Crystal & Space group & Case & Theory & Remark & Result \\
\hline
gaseous NbEtF4⁻ & - & doublet, anion of: ethyltetrafluoroniobium & ωB97X-D3(BJ) & - & central atom–ligand distance d(Nb–C) 2.167 Å; shortest center-to-ligand Nb-F distance 1.905 Å; maximum Nb–F distance (central atom to ligand) 1.996 Å; smallest angle between Nb–C and Nb–F bonds at the same Nb atom 89 °; largest C–Nb–F bond angle 110 °; F-Nb-F bond angle (min.) 89 ° \\
near-interface C dangling bond (top-layer C_Si, three C–C back bonds) in model 4 of polar-face 4H-SiC/SiO2 & - & 0.9 Å into the 4H-SiC from interface 1, the Si face, (0001), of 4H-SiC against SiO2, total charge 0, reaction: among the atoms of C• + NH3, a step that breaks Si-N and forms C-N & HISS + transition-state theory with a kT/h prefactor & one path at one site in one model; a more direct path may be much lower; not checked against measurements & log10 of the forward rate per second (at 125 °C) -0.2; log10 of the forward rate per second (at 400 °C) 5.4 \\
α-Al2O3 & R-3c & Fe on Al's site, charge +2, spin 3/2, about C3 symmetry, nucleus: Al with 6 O at 1.82 to 2.03 Å, 2.84 Å from the atom with the most spin, mean of 3 alike & PBEsol on HSE06 geometries & - & ²⁷Al quadrupolar coupling constant -2.67 MHz; Voronoi spin population of the atom 0.004 electrons \\
an isolated pair of neutral Y and Te atoms & - & lowest electronic state found, relative to the separate atoms & scalar-relativistic CCSD(T) & not checked against measurements & E_int at R = 0.4 Å 5550.8 eV; E_int at R = 0.45 Å 3959.3 eV; E_int at R = 0.5 Å 2931.8 eV; E_int at R = 0.6 Å 1704.8 eV; E_int at R = 0.7 Å 1014.6 eV; E_int at R = 0.8 Å 610.8 eV \\
monoclinic ZrO2 (P21/c) alloyed with C at 12.5% of the metal sites & - & zero external stress, random alloy modelled by one Zr28C4O64 SQS & r2SCAN+rVV10 & - & Born effective charge Z* of C (average) 2.68 e; Born effective charge Z* of Zr (average) 5.15 e; Born effective charge Z* of O (average) -2.42 e \\
fcc Ag Σ9[1-10](111)/(-1-15) ATGB & - & - & PBEsol + Landauer transport & the same calculation in r2SCAN missed its lab check & AR 0.131 fΩ m²; 1 − T̄ for electrons incident from the (111) grain (T̄ = mean transmission probability) 10.0 %; 1 − T̄ for electrons incident from the (-1-15) grain (T̄ = mean transmission probability) 10.3 %; Landauer conductance per unit area 0.7758 ×10¹⁵ S/m² \\
Al3Ti & I4/mmm & Ti vacancy defect, tetragonal D0_22-ordered, space group I4/mmm (No. 139) & PBEsol + dilute-defect thermodynamics with r2SCAN vibrations & the same calculation in r2SCAN missed its lab check on diffusion in compounds & log10 of the equilibrium defect concentration per lattice site at 400 °C in the stoichiometric crystal -10.8; log10 of the equilibrium defect site fraction (per lattice site) at 400 °C, 0.2 at.% Al excess -5.9; log10 of the equilibrium defect site fraction (per lattice site) at 400 °C, 0.2 at.% Ti excess -15.7 \\
3R-stacked bilayer MoS2 (AbA BcB) & - & +1% equibiaxial strain, bottom-up stacking notation, uppercase anions & LDA & not checked against measurements & VBM relative to the vacuum level above -5.574 eV; E_CBM − E_vac (top side) -4.556 eV \\
wurtzite CoO(0001) with 5.7 bridging OH per nm² (a model of native cobalt oxide) & - & reaction O-H* + Mo(NMe2)4 → O-Mo(NMe2)3* + HNMe2 (Mo(NMe2)4 = tetrakis(dimethylamido)molybdenum), 1.40 nm² supercell, gas pressure 10 Pa & transition-state theory on optB88-vdW//r2SCAN+rVV10 & r2SCAN+rVV10 missed its lab check on sticking probabilities; a spin crossing wasn't calculated; its electronic state is in doubt; this method nearly closes the oxide's gap & common logarithm of the rate coefficient for the reverse process (per second) at 250 °C 4.6; decadic logarithm of the reaction probability per incident molecule at 250 °C 0.0 \\
second intermediate in the aqueous cleavage of the Si-O bond of Si(OH)2F-OSi(OH)3 (a cluster model of SiO2) by acid hydrolysis with H3O⁺ & - & 3 further explicit waters, etchant at 1 mol/L, associative path; at this point: adduct & B3LYP-D4/C-PCM & - & Si-O bond distance (bond to the leaving group) 1.723 Å \\
H interstitial in an amorphous In-Ga mixed oxide (In:Ga = 1:2 by moles of metal) & - & site average & r2SCAN & a learned potential made the glass; not checked against measurements; some of its traps are shallow in r2SCAN, and may ionise in a larger cell & relative energy of OH beside two trapped electrons with respect to the hydride (q = -1) -0.26 eV \\
CuAu-ordered Ga0.5Al0.5As & P-4m2 & H interstitial, alloy with ordered site occupancies & r2SCAN & - & d_NN(H–As) at q = +1 1.55 Å; d_NN(H–Al) at q = -1 1.79 Å \\
the gas-phase reaction InCl2(NSi2H6) → InCl2 + NSi2H6 & - & NSi2H6: disilylamido & a collision-limit estimate on CCSD(T)//PBE0-D3(BJ) & not checked against measurements & upper limit of log10 k∞ (k∞ in s⁻¹) at 200 °C -16.2; upper limit of log10 k∞ (k∞ in s⁻¹) at 300 °C -10.0; upper limit of log10 k∞ (k∞ in s⁻¹) at 400 °C -5.6 \\
amorphous In-Zn oxide (In:Zn = 1:3) & - & 12 O atoms (those within 4 Å of the defect) at an O vacancy holding one H (charge +1; as H on metal; the missing O was bonded to 4 Zn; nearest metals Zn at 1.7 Å, Zn at 2.0 Å, Zn at 2.4 Å, Zn at 2.6 Å and Zn at 3.4 Å) & r2SCAN & not checked against measurements; a learned potential made the glass; includes a lasting rearrangement of the glass; without the cell's charged background, about 0.2 eV higher per unit of positive charge & mean O 1s binding energy shift in the initial-state approximation, relative to the same atoms without the defect 0.09 eV \\
single V atom on S-deficient freestanding monolayer 1T-HfS2, with a closest pair of S atoms removed from the top and bottom surfaces & - & - & HSE06+rVV10 on r2SCAN+rVV10 geometries & not checked against measurements & energy barrier for passing through the monolayer from the landing site 1.86 eV \\
gaseous LaCl & - & name: lanthanum monochloride & B2GP-PLYP-D3(BJ)//ωB97X-D3(BJ) & not checked against measurements; spin-contaminated & vertical detachment energy of the anion 0.94 eV \\
intermediate of the gas-phase reaction MoOF4 + Si(NH2)3 → MoF4 + Si(O)(NH2)3 & - & doublet, with both the old and the new bonds; second reactant: a molecular model of a K centre, which is a threefold Si with an unpaired electron; surface modeled: silicon nitride & PW6B95-D3(BJ)//ωB97X-D3(BJ) & not checked against measurements & H_rel (298 K, separated reactants as zero) -301.1 kJ/mol \\
fluorinated wurtzite ZnO(10-10) with 11.9 F/nm² & - & ligand transfer F* + TiCl4 → Cl* + TiFCl3, which hands Cl to a top Zn atom (originally bonded to 4 F and 1 O), 1.34 nm^2 surface supercell & rev-vdW-DF2//r2SCAN+rVV10 & r2SCAN+rVV10 missed its lab check on barriers; a higher saddle may lie on the way; a ligand has nearly transferred in the adsorbed state; a lower path may exist; includes a rearrangement after desorption; the barrier may be largely the molecule's release from another site; the saddle covers only part of the step; the surface is metastable, as it has a lower form & overall barrier including desorption (largest rise from any state to a later one) 0.87 eV \\
free pair of neutral cesium and thallium atoms & - & lowest electronic state found, classical scattering, repulsive part of the potential, Tl projectile on a stationary Cs target, lab-frame energy & scalar-relativistic r2SCAN & not checked against measurements & nuclear stopping cross-section ε_n at an incident energy of 254 eV 768 eV Å²; nuclear stopping cross-section ε_n at an incident energy of 761 eV 1480 eV Å²; nuclear stopping cross-section ε_n at an incident energy of 2538 eV 2870 eV Å²; nuclear stopping cross-section ε_n at an incident energy of 7613 eV 4780 eV Å² \\
second intermediate in the aqueous cleavage of the Si-Ge bond of Si(GeH3)(OH)2-GeH3 (a cluster model of SiGe) by water & - & 3 further explicit waters, in pure water, associative path; at this point: with the bond broken and a new group on the center & B3LYP-D4/C-PCM & - & Si-Ge bond distance (bond to the leaving group) 4.183 Å \\
amorphous SiO2 of ordinary density, built by bond switching & - & one NH3 molecule, at one cell's lowest site, centred 2.36 Å from the nearest atom of the undisturbed glass, closest contact N to Si 2.00 Å, at rest & r2SCAN+rVV10 & the glass is a bond-switching model & rigid-host harmonic frequency ω of guest mode 7 (in descending order of frequency) 770 1/cm; rigid-host harmonic frequency ω of guest mode 8 (in descending order of frequency) 760 1/cm; rigid-host harmonic frequency ω of guest mode 9 (in descending order of frequency) 400 1/cm; rigid-host harmonic frequency ω of guest mode 10 (in descending order of frequency) 290 1/cm; rigid-host harmonic frequency ω of guest mode 11 (in descending order of frequency) 190 1/cm \\
amorphous InZnO_x (In/Zn = 1/1) & - & Zn atom (neighbours O at 1.93, 1.99 and 1.99 Å; nearest metal Zn at 2.83 Å; 1.96 Å from the defect) at an O vacancy (charge +1; the missing O was bonded to 1 In and 2 Zn; nearest metals Zn at 1.7 Å, Zn at 2.0 Å, In at 2.4 Å, In at 3.4 Å and Zn at 3.6 Å) & HSE06 on r2SCAN geometries & not checked against measurements; a learned potential made the glass; the structure isn't a minimum in HSE06; it may ionize in a larger cell; the isotropic part lacks core polarization; this form is never the stable one in HSE06 & isotropic ⁶⁷Zn hyperfine coupling constant 194 MHz; principal ⁶⁷Zn hyperfine coupling constant of smallest magnitude 183 MHz; intermediate-magnitude principal value of the ⁶⁷Zn hyperfine tensor 186 MHz; ⁶⁷Zn hyperfine principal value (largest in magnitude) 211 MHz \\
breaking of the Ti-O bond in a cluster model of TiO2, Ti(OH)3-OTi(OH)3, on reaction with F⁻ in the aqueous phase & - & 3 additional explicit water molecules, 1 M etchant, pathway in which the metal first binds the incoming group & PBE0-D3(BJ)/SMD//B3LYP-D4 & this method missed its lab check; includes the metal's uptake of water; the metal may hold too few waters; forms with a further bridge, which can be much lower, were left out & ΔG(separated reactants → reactant complex) at 25 °C 0.0 kJ/mol; G_rel of the 1st TS (forming Ti–F bond, 25 °C, zero at separated reactants) 17.4 kJ/mol; relative Gibbs energy ΔG of the intermediate (bond uncleaved, incoming non-water group bound to the metal, 25 °C, separated reactants as zero) -12.1 kJ/mol; Gibbs free energy change ΔG on going from the separated reactants to the second TS (Ti–O scission) at 25 °C 29.3 kJ/mol; relative free energy of the product complex (PC) at 25 °C, with the sum of the isolated reactants set to zero 13.0 kJ/mol \\
a 5-atom Ir cluster on Rh(111) & - & unreacted with the surface & r2SCAN+rVV10 & this method missed its lab check; the program warned about an electronic state; the slab's magnetism may be an artefact & energy of the heaped or upright form less the flat-lying form 0.70 eV \\
ScAl & Pm-3m & Cl migration by the interstitial mechanism, under 1 bar each of HCl and H2, as if the solution stayed dilute and no compound formed & r2SCAN + harmonic transition-state theory & not checked against measurements & log10 P (permeability in atoms/m/s, T = 100 °C) -26.5; log10 P (permeability in atoms/m/s, T = 400 °C) -6.9; log10 P (permeability in atoms/m/s, T = 800 °C) 2.3 \\
Ti substituting for Al at the Σ3 (112)[1-10] symmetric tilt grain boundary in CsCl-type RhAl & - & one solute atom per 0.87 nm² & RPBE & not checked against measurements & change in Griffith work of interfacial separation per solute atom (Rice-Wang, negative if embrittling), solute at the energetically preferred site on either fracture surface -0.17 eV \\
SiHF2* → SiHF* + F* on the Si-terminated NbSi2(10-12) surface & - & - & rev-vdW-DF2 & - & transition-state F–Si bond length for the bond being broken 2.02 Å; magnitude of the TS imaginary frequency with the slab atoms held fixed 130 1/cm; net Bader charge of the adsorbate at the transition state -0.88 e; E_ZPE(TS) − E_ZPE(IS) -0.03 eV \\
a-HfO2 (6.7 OH/nm²) & - & reaction O-H* + HfCl4 → O-HfCl3* + HCl at a full inhibitor layer of iodoethane (bound by EtI → C2H5* + I*; 1.7 per nm²), less one molecule per cell,, 1.19 nm² supercell, gas pressure 10 Pa & transition-state theory on ωB97M-V//r2SCAN+rVV10 & not checked against measurements; one patch of a glass that a learned potential made; with estimated vibrations & Arrhenius activation energy of the reaction from the adsorbed state at 250 °C 1.66 eV; decadic logarithm of the rate coefficient in s⁻¹ for reaction out of the adsorbed state at 250 °C -2.9; common logarithm of the rate coefficient for the reverse process (per second) at 250 °C 4.5; Arrhenius activation energy for product desorption into the gas phase at 250 °C 0.45 eV; common logarithm of k_des in s⁻¹ for the volatile product at 250 °C 9.9; decadic logarithm of the reaction probability per incident molecule at 250 °C 0.0 \\
MIM capacitor with TiN(001) electrodes, amorphous HfO2 and amorphous SiO2 dielectrics and 1.7 added O per nm² & - & O atom (bonded to 1 H at 0.99 Å, 1 Si at 1.67 Å and 1 Ti at 2.19 Å; bonded to the added H; 2.1 Å into the amorphous SiO2 from the electrode's outer plane) at interstitial H (2.3 Å into the amorphous SiO2 from the electrode's outer plane) in a stack & r2SCAN ΔSCF & atoms' shifts narrowly missed their lab check; one small model of the interface; the oxide's binding energies are probably too high & O 1s binding energy relative to the Fermi level, calibrated to one measured line 533.24 eV \\
the gas-phase reaction HCl + Si(OCH3)(OSiH3)3 → CH3OH + SiCl(OSiH3)3 & - & second reactant: a molecular model of a methoxy group; surface modeled: silica & r2SCAN-D4//ωB97X-D3(BJ) & not checked against measurements & ΔH‡(298 K) relative to separated reactants on the singlet surface 64.5 kJ/mol \\
wurtzite InN & P63mc & Cl on N's site, with the pure elements as reservoirs & rev-vdW-DF2 with HSE06 band edges & an unsure finite-size correction; not converged with the cell's size; not checked against measurements & defect formation energy E^f for a mid-gap Fermi level -2.20 eV; most stable charge state with the Fermi level at midgap 2 e \\
free pair of neutral rubidium and iridium atoms & - & different orbitals for different spins, lowest state found & scalar-relativistic r2SCAN & - & number of unpaired electrons (n_α − n_β) at r = 0.8 Å 0.00; number of unpaired electrons (n_α − n_β) at r = 0.9 Å 0.00; number of unpaired electrons (n_α − n_β) at r = 1 Å 0.00; number of unpaired electrons (n_α − n_β) at r = 1.1 Å 0.00; number of unpaired electrons (n_α − n_β) at r = 1.2 Å 0.00; number of unpaired electrons (n_α − n_β) at r = 1.3 Å 0.00 \\